Calculated properties

Within a mean-field microkinetic model on rev-vdW-DF2 (worse than guessing on published processes), thermally activated ALD of Ir on the (111) face of iridium by dosing bis(ethene)(cyclopentadienyl)iridium, then O2 and finally H2 in each cycle (doses: 10 Pa for 2 s then 100 Pa for 10 s then 100 Pa for 10 s, with 5 s purges) (remark: this model missed its lab check; the model has no sink for the precursor's carbon, so any that stays limits growth; etching; that may be false, as this functional puts deposition too far uphill; the outcome rests on a by-product's vapour pressure, which is very unsure; etching may be this functional's error) is found to have a net Ir growth per cycle (400 °C) of -4.9 atoms/nm².
the aqueous cleavage of the Ga-O bond of [Ga(H2O)5-OH2]³⁺ by water (neat H₂O, water-exchange pathway, 3 added explicit H₂O) was studied in ωB97M-V/SMD//B3LYP-D4 (remark: this method missed its lab check; continuum solvation is poor at so high a charge; ωB97M-V's barriers on metals are below measured ones), where its Gibbs energy barrier at 25 °C (largest rise from the reactants or any minimum reached first) equals 52.5 kJ/mol and its log10 of the Eyring rate per bond in s⁻¹ (25 °C, in pure water) equals 3.6.
Within r2SCAN+rVV10//rev-vdW-DF2, the Sc/Si-terminated ScSi(010) surface with a layer of adsorbed NH (lattice parameters c < a < b) (supercell area of 1.16 nm²) (remark: not checked against measurements; lies above a mixture of thinner and denser layers in rev-vdW-DF2) is found to have a mean formation energy per adsorbate (6.9 per nm², against NH3(g) and H2(g)) of -0.59 eV and a mean formation energy per adsorbate (12.0 per nm², against NH3(g) and H2(g)) of -0.52 eV.
Within PBE0-D3(BJ)/SMD//B3LYP-D4, the aqueous cleavage of the B-N bond of B(OH)2-NHB(NH2)2 (a cluster model of boron nitride) by HF with H3O⁺ (3 additional explicit water molecules, 1 M preassociated etchant, associative pathway) (remark: this method missed its lab check; the change with temperature is unreliable) is found to have a log10 of the Eyring rate per bond in s⁻¹ (80 °C, 1 mol/L of preassociated etchant) of 6.1.
aqueous-phase [In(C6H6NO6)(H2O)3] (capped octahedral, singlet, ligand bound by 1 amine N and 3 carboxyl O; ligand, in any protonation state: nitrilotriacetate) was studied in B3LYP-D4/C-PCM with no outer waters, where its highest harmonic wavenumber equals 3815 cm-1.
Within optB88-vdW//rev-vdW-DF2, CH3CH2CHCH2 adsorbed on the Ru(10-11) surface (remark: the same calculation in rev-vdW-DF2 missed its lab check) is found to have an adsorption energy (negative if bound) of -1.63 eV and a formation energy (against CH4(g) and H2(g)) of 1.80 eV.
the transition structure for Rh(CH2CHCH2)(SiH2Cl)Cl(CO)2 formation from Rh(CH2CHCH2)(CO)2 and SiH2Cl2 by gas-phase oxidative addition (singlet pathway) was studied in ωB97X-D3(BJ), where its magnitude of the imaginary frequency equals 130 cm-1 and its total Hirshfeld charge on the first reactant's atoms equals 0.21 e.
A Cl atom (bonded to 3 Mo of the surface) of the adsorbed product of the step TiCl4 → TiCl3* + Cl* on Mo(110)-(2×1) with 0.5 ML of O in threefold hollow sites (coverage = 0.89/nm2) was studied in RPBE ΔSCF on r2SCAN+rVV10 geometries (remark: its lab check passed, but had no case like this; the product may have lower forms), where its core-level Cl 2p3/2 binding energy (from the Fermi level, calibrated to one measured line) equals 198.88 eV.
GaN (wurtzite), B content 4.17% of cation sites (uniform switching path through layered-hexagonal, (0001) film, ε_biax = 0%, one quasirandom Ga46B2N48 cell) was studied in DFT-PBEsol (remark: the same calculation in r2SCAN+rVV10 missed its lab check; real films switch at far lower fields), where its intrinsic coercive field from the path's steepest slope (forward) equals 41.3 MV/cm and its intrinsic coercive field from the path's steepest slope (backward) equals 41.3 MV/cm.
Within DFT-HSE06, hydrogen interstitial close to the amorphous HfO2/amorphous InGaZn4O7 interface (5.8 Å deep in the amorphous HfO2 measured from interface #2, number of bonds: 1 to O for charge +1 e, 2 to Hf for charge -1 e) (remark: one site in one model; one charge is only metastable; its depth differs with its charge; this method missed its lab check) is found to have a transition level above valence band of amorphous HfO2 (+1/-1) of 3.87 eV and a transition level below conduction band of amorphous HfO2 (+1/-1) of 1.68 eV.
The reaction O-H* + SiMe3(NHSiMe3) → O-SiMe2(NHSiMe3)* + CH4 (first ligand exchange) on α-cristobalite SiO2(101) with 4.9 single silanols per nm² (1.63 nm² cell) was studied in r2SCAN+rVV10 (remark: not checked against measurements), where its adsorption energy before reaction (negative if bound) equals -0.95 eV, its reaction energy (from the separated reactants to the separated products) equals -2.13 eV, its reaction energy (from the separated reactants to the adsorbed products, before desorption) equals -2.34 eV and its desorption energy of the gaseous product equals 0.21 eV.
an interface-adjacent H interstitial at the coherent Al0.25Ga0.75N/GaN(0001) heterointerface (2.7 Å into the GaN from interface 1, the Ga face, (0001), of GaN against Al0.25Ga0.75N, bonded to 1 Ga + 1 N at charge +1, bonded to 3 Ga at charge -1) was studied in HISS (remark: one site in one model; a metastable level in HSE06; the same calculation in HSE06 missed its lab check), where its transition level above valence band of GaN (0/-1) equals 2.42 eV.
Within DFT-r2SCAN, an O atom (bonded to 4 Zn; 3.24 Å from the defect) at an O vacancy (charge +2; the missing O was bonded to 1 In, 1 Ga and 1 Zn; nearest metals Zn at 1.7 Å, In at 2.1 Å, Ga at 2.9 Å, Zn at 3.2 Å and Zn at 3.5 Å) in a-InGaZnO4 (cooling rate 270 K/ps) (remark: not checked against measurements; a learned potential made the glass; includes a lasting rearrangement of the glass; without the cell's charged background, about 0.2 eV higher per unit of positive charge; with the core hole its sign may differ) is found to have an initial-state O 1s binding-energy shift (relative to its element's mean in the defect-free film) of 0.06 eV and an initial-state O 1s binding-energy shift (relative to the same atom without the defect) of 0.34 eV.
Within DFT-HSE06, Ce-doped polar orthorhombic HfO2 (Pca2₁) with Ce on 9.38% of cation sites (zero stress, single Hf29Ce3O64 SQS, single domain, axis 1 ∥ long axis, axis 3 ∥ P (fluorite reference)) (remark: not checked against measurements) is found to have an elastic constant C44 of 93 GPa, an elastic constant C55 of 82 GPa and an elastic constant C66 of 123 GPa.
Si-C cleavage by F⁻(aq) in Si(OH)3-CH2CH2SiH3 (cluster model for SiC or SiCO) (explicit solvation by 3 further H2O, 1 mol dm⁻³ etchant, by an associative mechanism) was studied in LC-ωPBE-D3(BJ)/SMD//B3LYP-D4 (remark: this method missed its lab check), where its Gibbs energy of the reactant complex relative to the separated reactants (25 °C) equals 18.6 kJ/mol, its Gibbs energy of the first transition state relative to the separated reactants (Si-F forms, 25 °C) equals 60.6 kJ/mol, its Gibbs energy of the intermediate relative to the separated reactants (adduct, 25 °C) equals 47.1 kJ/mol, its Gibbs energy of the second transition state relative to the separated reactants (Si-C breaks and H transfer, 25 °C) equals 181.0 kJ/mol and its Gibbs energy of the product complex relative to the separated reactants (25 °C) equals -51.6 kJ/mol.
the Ca vacancy on Ca/Si-terminated CrB-type CaSi(001) (ideal cut) was studied in DFT-PBEsol (remark: the same calculation in r2SCAN missed its lab check on pure metals' adatoms; its lowest form is Si vacancy plus Si on Ca's site; this ideal face wouldn't be stable in equilibrium), where its migration barrier (along [100]) equals 1.68 eV and its migration barrier counted from the lowest metastable state on its path (along [100]) equals 0.83 eV.